monoclinic HfO2 (space group P21/c), Nb on Hf's site next to interstitial N, charge +1, spin 1/2, about C1 symmetry, nucleus: O with 1 Nb at 1.98 Å and 2 Hf at 2.10 to 2.14 Å, 2.9 Å from the atom with the most spin by HSE06 (remark: this charge is never the stable one) -> principal component of A(¹⁷O) with the smallest absolute value -0.78 MHz, principal component of A(¹⁷O) with the second-largest magnitude -1.87 MHz, largest-magnitude principal value of the ¹⁷O hyperfine tensor -9.01 MHz, core-polarization contribution to the ¹⁷O isotropic hyperfine coupling constant 1.52 MHz
α-Al2O3 (space group R-3c), Pd on Al's site, charge -2, spin 1/2, about C1 symmetry, nucleus: O with 3 Al at 1.75 to 1.87 Å and 1 Pd at 2.13 Å, 2.13 Å from the atom with the most spin by HSE06 -> principal component of A(¹⁷O) with the smallest absolute value -4.05 MHz, principal component of A(¹⁷O) with the second-largest magnitude -4.49 MHz, largest-magnitude principal value of the ¹⁷O hyperfine tensor -14.2 MHz, core-polarization contribution to the ¹⁷O isotropic hyperfine coupling constant 1.93 MHz
periclase (magnesium monoxide), interstitial H adjacent to a Ti-for-Mg substitution, charge 0, spin 1/2, about Cs symmetry, nucleus: O with 5 Mg at 2.00 to 2.25 Å, 1 H at 2.01 Å and 1 Ti at 2.18 Å, 2.18 Å from the atom with the most spin by HSE06 -> principal component of A(¹⁷O) with the smallest absolute value -4.88 MHz, principal component of A(¹⁷O) with the second-largest magnitude 7.46 MHz, largest-magnitude principal value of the ¹⁷O hyperfine tensor 11.4 MHz, core-polarization contribution to the ¹⁷O isotropic hyperfine coupling constant 1.56 MHz
monoclinic ZrO2 (space group P21/c), Sc on Zr's site next to Ti on Zr's site, charge 0, spin 1/2, about C1 symmetry, nucleus: O with 2 Zr at 2.18 to 2.26 Å and 1 Sc at 2.19 Å, with the most spin by HSE06 (remark: a lower, rearranged state exists) -> principal component of A(¹⁷O) with the smallest absolute value 76.4 MHz, principal component of A(¹⁷O) with the second-largest magnitude 77.2 MHz, largest-magnitude principal value of the ¹⁷O hyperfine tensor -287 MHz, core-polarization contribution to the ¹⁷O isotropic hyperfine coupling constant 103 MHz
rutile germanium(IV) oxide, Ge vacancy adjacent to a Sb-for-Ge substitution, charge -2, spin 1/2, about C1 symmetry, nucleus: O with 2 Ge at 1.91 Å, with the most spin by HSE06 -> principal component of A(¹⁷O) with the smallest absolute value 74.0 MHz, principal component of A(¹⁷O) with the second-largest magnitude 78.2 MHz, largest-magnitude principal value of the ¹⁷O hyperfine tensor -322 MHz, core-polarization contribution to the ¹⁷O isotropic hyperfine coupling constant 113 MHz
rutile (titanium(IV) oxide), Co-for-Ti substitution, charge 0, spin 1/2, about C1 symmetry, nucleus: O with 3 Ti at 1.94 to 1.96 Å, 4.05 Å from the atom with the most spin by HSE06 (remark: a lower, rearranged state exists) -> principal component of A(¹⁷O) with the smallest absolute value 0.16 MHz, principal component of A(¹⁷O) with the second-largest magnitude 0.16 MHz, largest-magnitude principal value of the ¹⁷O hyperfine tensor -1.64 MHz, core-polarization contribution to the ¹⁷O isotropic hyperfine coupling constant 0.38 MHz
quartz (silicon(IV) oxide) (space group P3_221, trigonal), Zr-for-Si substitution adjacent to a C-for-O substitution, charge +1, spin 1/2, about C1 symmetry, nucleus: O with 1 C at 1.35 Å and 1 Si at 1.65 Å, 1.35 Å from the atom with the most spin by HSE06 (remark: a lower, rearranged state exists) -> principal component of A(¹⁷O) with the smallest absolute value 6.51 MHz, principal component of A(¹⁷O) with the second-largest magnitude 8.75 MHz, largest-magnitude principal value of the ¹⁷O hyperfine tensor -62.1 MHz, core-polarization contribution to the ¹⁷O isotropic hyperfine coupling constant 18.2 MHz
HfZrO4 (space group Pc), Ga on Hf's site next to Sc on Hf's site, polar orthorhombic phase, Hf and Zr in alternate (001) planes, charge -1, spin 1/2, about C1 symmetry, nucleus: O with 1 Hf at 2.03 Å, 1 Ga at 2.06 Å and 1 Zr at 2.15 Å, 2.52 Å from the atom with the most spin by HSE06 (remark: this charge is never the stable one) -> principal component of A(¹⁷O) with the smallest absolute value -2.05 MHz, principal component of A(¹⁷O) with the second-largest magnitude -2.38 MHz, largest-magnitude principal value of the ¹⁷O hyperfine tensor -48.2 MHz, core-polarization contribution to the ¹⁷O isotropic hyperfine coupling constant 12.8 MHz
beta-gallium sesquioxide (space group C2/m, monoclinic), S-for-O substitution adjacent to an In-for-Ga substitution, charge +1, spin 1/2, on the O site with 3 Ga at a mean 1.91 Å and the Ga site with 6 O at a mean 2.00 Å, about C1 symmetry, nucleus: O with 3 Ga at 1.88 to 2.06 Å and 1 In at 2.18 Å, 3.05 Å from the atom with the most spin by HSE06 (remark: this charge is never the stable one) -> principal component of A(¹⁷O) with the smallest absolute value -6.99 MHz, principal component of A(¹⁷O) with the second-largest magnitude -7.23 MHz, largest-magnitude principal value of the ¹⁷O hyperfine tensor -20.1 MHz, core-polarization contribution to the ¹⁷O isotropic hyperfine coupling constant 3.40 MHz
bixbyite diindium trioxide, Ga-for-In substitution adjacent to an Al-for-In substitution, charge +1, spin 1/2, on the In site with 6 O at a mean 2.18 Å and the In site with 6 O at a mean 2.19 Å, about C1 symmetry, nucleus: O with 1 Al at 1.96 Å and 2 In at 2.22 to 2.35 Å, with the most spin by HSE06 -> principal component of A(¹⁷O) with the smallest absolute value 72.1 MHz, principal component of A(¹⁷O) with the second-largest magnitude 73.3 MHz, largest-magnitude principal value of the ¹⁷O hyperfine tensor -292 MHz, core-polarization contribution to the ¹⁷O isotropic hyperfine coupling constant 105 MHz
hexagonal lanthanum sesquioxide, Co-for-La substitution, charge +3, spin 5/2, about Cs symmetry, nucleus: O with 1 Co at 1.83 Å and 3 La at 2.40 to 2.44 Å, 1.83 Å from the atom with the most spin by HSE06 (remark: a lower, rearranged state exists) -> principal component of A(¹⁷O) with the smallest absolute value -8.64 MHz, principal component of A(¹⁷O) with the second-largest magnitude -8.70 MHz, largest-magnitude principal value of the ¹⁷O hyperfine tensor -23.8 MHz, core-polarization contribution to the ¹⁷O isotropic hyperfine coupling constant 9.95 MHz
wurtzite zinc monoxide (space group P6_3mc, hexagonal), interstitial Li adjacent to a N-for-O substitution, charge +1, spin 1/2, about Cs symmetry, nucleus: O with 4 Zn at 1.93 to 2.00 Å, 3.14 Å from the atom with the most spin by HSE06 -> principal component of A(¹⁷O) with the smallest absolute value -5.11 MHz, principal component of A(¹⁷O) with the second-largest magnitude -5.13 MHz, largest-magnitude principal value of the ¹⁷O hyperfine tensor -24.8 MHz, core-polarization contribution to the ¹⁷O isotropic hyperfine coupling constant 5.46 MHz
cubic Y2O3 (space group Ia-3), Zn on Y's site, charge +2, spin 3/2, on the Y site with 6 O at a mean 2.28 Å, about C3 symmetry, nucleus: O with 4 Y at 2.26 to 2.31 Å, 2.82 Å from the atom with the most spin, mean of 3 alike by HSE06 (remark: a lower, rearranged state exists; the ground state is unsure) -> principal component of A(¹⁷O) with the smallest absolute value 0.53 MHz, principal component of A(¹⁷O) with the second-largest magnitude 0.63 MHz, largest-magnitude principal value of the ¹⁷O hyperfine tensor -4.45 MHz, core-polarization contribution to the ¹⁷O isotropic hyperfine coupling constant 1.38 MHz
zircon-type hafnium(IV) silicate, O vacancy adjacent to a F-for-O substitution, charge 0, spin 1/2, about Cs symmetry, nucleus: O with 1 Si at 1.69 Å and 2 Hf at 2.11 to 2.25 Å, 1.69 Å from the atom with the most spin, mean of 2 alike by HSE06 (remark: this charge is never the stable one) -> principal component of A(¹⁷O) with the smallest absolute value 0.17 MHz, principal component of A(¹⁷O) with the second-largest magnitude 0.79 MHz, largest-magnitude principal value of the ¹⁷O hyperfine tensor -10.0 MHz, core-polarization contribution to the ¹⁷O isotropic hyperfine coupling constant 2.32 MHz